When the etch step (*O)Si(CH3)3 + HCl(g) → (*O)SiCl(CH3)2 + CH4(g) (HCl replacing CH3) on tetragonal α-cristobalite SiO$_2$(101) slab covered by 2.4 OSi(CH3)3 and 2.4 OH per nm² (1.63 nm² surface cell) is calculated with ωB97M-V//r2SCAN+rVV10 (remark: not checked against measurements), the adsorption energy E$_{ads}$ prior to reaction, with negative values for exothermic adsorption is -0.45 eV, the overall reaction energy, separated reactants to separated products is -1.25 eV, the energy of the adsorbed product state with respect to the separated reactants is -1.43 eV and the energy change on desorption of the gaseous product is 0.19 eV. We ran r2SCAN+rVV10 on the reaction C2H4(g) → C2H4* (addition to dangling bonds; one C atom bonds to each site) at neighbouring atoms of two dimers in one row (bare Ge and bare Ge) on 2×1-reconstructed clean Si(001) (2.36 nm² surface cell) (remark: not checked against measurements) and found that its E$_{ads}$ of the unreacted molecule (negative = bound) is -0.71 eV. We ran HSE06-D3(BJ)//r2SCAN+rVV10 on the reaction Al(CH3)3(g) → Al(CH3)2* + CH3* (dissociative adsorption) at two bonded surface atoms (bare Si and bare Si) on otherwise H-terminated Si(110) (1.25 nm² surface cell) (remark: not checked against measurements) and found that its E$_{ads}$ of the unreacted molecule (negative = bound) is -0.90 eV and its overall reaction energy, from the separated reactants to the product is -2.81 eV. When the reaction SiCl4(g) → SiCl3* + Cl* (dissociative adsorption; SiCl3 goes to the C atom and Cl to the Si atom) at an atom of a step's edge and the lower terrace's nearest (bare Si and bare C) on otherwise hydrogen-terminated 4H-SiC(000$\bar{1}$) surface with steps one bilayer high (2.62 nm² surface cell) is calculated with HSE06-D3(BJ)//r2SCAN+rVV10 (remark: not checked against measurements), the E$_{ads}$ of the unreacted molecule (negative = bound) is -0.59 eV and the overall reaction energy, from the separated reactants to the product is -1.76 eV. When the reaction N-HfCl(NH2)2* + NH3 → N-Hf(NH2)3* + HCl (co-reactant's ligand exchange; following N-H* + HfCl4 → N-HfCl3* + HCl and then N-HfCl3* + NH3 → N-HfCl2(NH2)* + HCl and then N-HfCl2(NH2)* + NH3 → N-HfCl(NH2)2* + HCl; the grafted Hf is bonded to one N and three NH2 of the surface) on β-Si$_3$N$_4$ (0001) surface with NH$_2$ and NH densities of 6.0 and 6.0 nm⁻², respectively (1.50 nm² surface cell) is calculated with r2SCAN+rVV10 (remark: not checked against measurements), the E$_{ads}$ of the unreacted molecule (negative = bound) is -0.49 eV, the reaction energy ΔE, separated reactants → separated products is 1.60 eV, the pre-desorption reaction energy, from separated reactants to adsorbed products is -0.20 eV and the ΔE$_{des}$ of the gaseous product is 1.79 eV. When the etch step NF3(g) → F (on 2 Hf) + NF2 (on 1 Hf) (NF3 breaking its N-F bond) on m-HfO$_2$(001), clean surface (1.06 nm² surface cell) is calculated with RPBE//r2SCAN+rVV10 (remark: not checked against measurements; the surface is metastable, as it has a lower form), the adsorption energy E$_{ads}$ prior to reaction, with negative values for exothermic adsorption is 0.24 eV and the reaction energy ΔE$_r$ from the isolated reactants to the product is -0.13 eV. When the reaction N-H* + ZrCp(NMe2)3 → N-Zr(C5H5)(NMe2)2* + HNMe2 (first ligand exchange) on AlN(10$\bar{1}$0) passivated with NH$_2$ on Al and H on N, one on each top-layer atom (0.93 nm² surface cell) is calculated with ωB97M-V//r2SCAN+rVV10 (remark: not checked against measurements), the E$_{ads}$ of the unreacted molecule (negative = bound) is -1.03 eV, the reaction energy ΔE, separated reactants → separated products is -0.55 eV, the E(separated products, best site found) − E(separated reactants) is -0.73 eV and the pre-desorption reaction energy, from separated reactants to adsorbed products is -0.38 eV. When the reaction SiH3(g) + H* → SiH4(g) (abstraction by a radical) at a surface Ge atom on (110) face of germanium capped with hydrogen atoms (1.36 nm² surface cell) is calculated with r2SCAN+rVV10 (remark: not checked against measurements; the surface has already gained unpaired spins), the E$_{ads}$ of the unreacted molecule (negative = bound) is -0.16 eV.